compound  space group  case  functional  remark  result
Ti3ZrSi4  No. 6  (001)-plane biaxial strain: -0.75%  PBEsol  -  D(E) averaged from about 0.2 eV below to about 0.2 eV above EF 0.305 states/eV per atom; strain energy 1.682 meV atom⁻¹; ⟨σ∥⟩ (tension positive) -2.183 GPa
C15 Ni2Hf  No. 227  -  vdW-DF-cx  -  D(E) averaged from about 0.2 eV below to about 0.2 eV above EF 0.649 states/eV per atom
CuAl2B6  C2/m  -1.2% biaxial strain in the (001) plane  PBEsol  -  D(E) averaged from about 0.2 eV below to about 0.2 eV above EF 0.178 states/eV per atom; strain energy 2.463 meV atom⁻¹; ⟨σ∥⟩ (tension positive) -3.893 GPa
NbTaHfN3  No. 44  -  PBEsol  -  D(E) averaged from about 0.2 eV below to about 0.2 eV above EF 0.326 states/eV per atom
Ni2Au2CdGe  P-6m2  -  PBEsol  -  D(E) averaged from about 0.2 eV below to about 0.2 eV above EF 0.629 states/eV per atom
VMoN2  No. 123  -  r2SCAN+rVV10  doubtful  D(E) averaged from about 0.2 eV below to about 0.2 eV above EF 0.734 states/eV per atom
CuSnO2  No. 99  -  SCAN  -  D(E) averaged from about 0.2 eV below to about 0.2 eV above EF 0.364 states/eV per atom; ⟨vF⟩ 3.807 10⁵ m/s
TaPtS4  P2/m  at 1 GPa  optB88-vdW  -  D(E) averaged from about 0.2 eV below to about 0.2 eV above EF 0.572 states/eV per atom
hcp Y  P63/mmc  -  PBE  -  D(E) averaged from about 0.2 eV below to about 0.2 eV above EF 1.986 states/eV per atom
NbZr2HfSi4  No. 25  -  LAK  -  D(E) averaged from about 0.2 eV below to about 0.2 eV above EF 0.434 states/eV per atom
Nb5Zr  No. 10  ε = +1.5% along [010], all other strain components zero  PBEsol  -  D(E) averaged from about 0.2 eV below to about 0.2 eV above EF 1.530 states/eV per atom
Ti2Hf2CN3  No. 8  +1.6% biaxial strain in (001), no Poisson relaxation  revTPSS  -  D(E) averaged from about 0.2 eV below to about 0.2 eV above EF 0.366 states/eV per atom